Task: estimate the PBEsol+DMFT result for a neutral Hf vacancy in MnHfAs2 (P-3m1) (32-atom cell).
Answer: maximum PM-phase persistent d-shell moment 3.783 μ_B and largest instantaneous d-electron local moment 3.905 μ_B

Q: What does PBEsol+DMFT give for neutral copper at an interstitial site in In2MnZr2S6 (No. 12) (33-atom simulation cell) (remark: not the ground state)?
A: The maximum PM-phase persistent d-shell moment is 4.724 μ_B and the largest instantaneous d-electron local moment is 4.754 μ_B.

Task: estimate the PBEsol+DMFT result for the (110) surface plane of Zr2Ti2CrN5 (No. 139) (8.7 Å thin film).
Answer: maximum PM-phase persistent d-shell moment 4.117 μ_B and largest instantaneous d-electron local moment 4.227 μ_B

Task: estimate the PBEsol+DMFT result for Sc3Zr3FeBi2 (No. 189).
Answer: maximum PM-phase persistent d-shell moment 0.466 μ_B and largest instantaneous d-electron local moment 1.842 μ_B

Task: estimate the PBEsol+DMFT result for the (100) surface plane of Mn2Ga3 (No. 83) (9.0 Å thin film).
Answer: maximum PM-phase persistent d-shell moment 3.575 μ_B and largest instantaneous d-electron local moment 3.706 μ_B

Q: What does PBEsol+DMFT give for the (110) surface of MgNbRuAl (F-43m) (4.4 Å film)?
A: The maximum PM-phase persistent d-shell moment is 0.461 μ_B, the largest instantaneous d-electron local moment is 1.833 μ_B and the quasiparticle mass enhancement is 1.282.

Task: estimate the PBEsol+DMFT result for Rb3CrH6 (No. 225).
Answer: maximum PM-phase persistent d-shell moment 3.310 μ_B and largest instantaneous d-electron local moment 3.486 μ_B

Q: What does PBEsol+DMFT give for the (10-10) surface plane of TaFeB (No. 189) (20.5 Å thin film)?
A: The maximum PM-phase persistent d-shell moment is 0.521 μ_B, the largest instantaneous d-electron local moment is 1.889 μ_B and the quasiparticle mass enhancement is 1.433.